First-principles data

## Ti$_2$TaGe (space group Fm-3m, #225)
LDA (VWN) results
electronic density of states near the Fermi level (within about 0.2 eV): 0.715 states/eV per atom
average Fermi velocity: 3.435 10⁵ m/s